- Mo1 S1 Se1 (P-3m1, #164), 2D sheet, 3 layers: PBE+D3(BJ) (remark: doubtful) ionization energy 5.3 eV
- Mg1 P2 Sn1(110) (I-42d, #122), 8.4 Å film: DFT-PBE ionization energy 5.4 eV
- Mg2Sn2As3 (R3m), (11-20) surface, 8.1 Å film: DFT (LDA) ionization energy 4.7 eV
- As1 Ga1 In1 N1(11-20) (R3m, #160), 7.6 Å film: DFT (LDA) ionization energy 5.2 eV
- Al1 Sb1, (110)-oriented slab, about 9 Å thick, with P for the outermost Sb: DFT-PBEsol ionization energy 5.1 eV
- C2 Pb1 Si1(11-20) (R3m, #160), 3.4 Å film: DFT-PBEsol ionization energy 4.8 eV
- Al3 Ga1 In2 Se3 Te3, 2D sheet: DFT (r2SCAN) (remark: doubtful) ionization energy 5.7 eV
- BiSbSe3 (R3m), sheet, 2 layers: revPBE+D3(BJ) (remark: doubtful) ionization energy 5.2 eV
- InAlSb2 (R3m), (11-20) surface, 6.8 Å film: DFT-PBE ionization energy 4.8 eV
- Mg1 Te2 Zn1(11-20) (P3m1, #156), 4.5 Å film: HSE06@PBE ionization energy 6.3 eV
- Sb4S3Se3, sheet: hybrid DFT (HSE06) ionization energy 5.6 eV
- C1 Si7(11-20) (R3m, #160), 3.7 Å film: DFT-PBEsol ionization energy 5.2 eV
- Cd2 Se1 Te1(11-20) (P3m1, #156), 11.0 Å film: r2SCAN+D3(BJ) ionization energy 5.7 eV
- Bi2 Sb2 Se3 Te3 (Cm, #8), 2D sheet, 3 layers: vdW-DF-C09 (remark: doubtful) ionization energy 5.6 eV
- Mo2 S1 Se3 (P2/m, #10), 2D sheet, 2 layers: PBE+D3(BJ) ionization energy 4.8 eV
- Hf1 O4 Zr1(100) (I-4m2, #119), 6.0 Å film: HSE06@PBE ionization energy 7.7 eV